DFT results

silicon(IV) oxide [I41/amd] by PW91 -> electron effective mass 0.42 m_0; vs measured: SiO2 (amorphous): electron mass 0.5 m_e (film, tunnelling effective mass, thermally grown thin oxide, Fowler-Nordheim tunnelling)
Ag6BiSbSe6 [R3] by LAK -> electron effective mass 0.44 m_0
Zn2SiO4 [Pbam] by DFT-LDA -> electron effective mass 0.29 m_0
CdMg2ZnS2Se2 [Cmm2] by GGA-PBEsol -> electron effective mass 0.17 m_0
WMoS2Se2 [Cm] by GLLB-SC (remark: doubtful) -> electron effective mass 0.61 m_0
InGaAl4As4Sb2 [Cm] by PW91 -> electron effective mass 0.08 m_0
Cs2RbTaO8 [I-42m] by DFT-LDA -> electron effective mass 1.20 m_0
1T-stannic selenide [P-3m1], free-standing 2D crystal, 2-layer slab by DFT-LDA -> electron effective mass 0.29 m_0
Cd2Zn2SeTe3 [R3m] by GGA-PBE -> electron effective mass 0.06 m_0
Zn3CdTeSe3 [R3m] by optB88-vdW -> electron effective mass 0.07 m_0
copper monoiodide [P3m1] by r2SCAN+D3(BJ) -> electron effective mass 0.24 m_0; vs measured: CuI (F-43m): electron mass 0.33 m_e (from emission band temperature shift, exciton-electron collision emission)
Y4HfZr3O14 [R-3m] by PW91 -> electron effective mass 0.72 m_0
H8AsPF2 [Cm] by DFT-LDA -> electron effective mass 0.61 m_0
CdMgZn2Se2Te2 [Cmm2] by GGA-PBE -> electron effective mass 0.10 m_0
In2TeSe [Cm], free-standing 2D crystal, 1-layer by rev-vdW-DF2 -> electron effective mass 0.16 m_0
Ba3Sr2CdO6 [Pmmm] by PBE+D3 -> electron effective mass 0.41 m_0